## interstitial H near the a-Al$_{2}$O$_{3}$/a-In$_{3}$GaZn$_{2}$O$_{8}$ interface, 0.5 Å deep in the amorphous Al$_{2}$O$_{3}$ measured from interface #2, number of bonds: 1 to O for charge +1 e, 1 to In and 1 to Zn for charge -1 e
HISS results
remark: one site in one model; a metastable level in HSE06; the same calculation in HSE06 missed its lab check
defect level (0/-1) above E$_{V}$ of a-In$_{3}$GaZn$_{2}$O$_{8}$: 1.59 eV

## W on In's site with added H near the interface of amorphous HfO2 on amorphous In3GaZn2O8, 3.0 Å into the amorphous In3GaZn2O8 from interface 1
HISS results
remark: one site in one model; one charge is only metastable; the glass itself may hold the carrier; the passivant doesn't stay bonded at the defect; the same calculation in HSE06 missed its lab check
defect level (+3/+2) above E$_{V}$ of a-In$_{3}$GaZn$_{2}$O$_{8}$: 3.30 eV